Computed values

| crystal | symmetry | theory | average volume per atom [Å3/atom] |
|---|---|---|---|
| BaY₂(TeO₃)₄ | P1̄ | r2SCANh | 18.6 |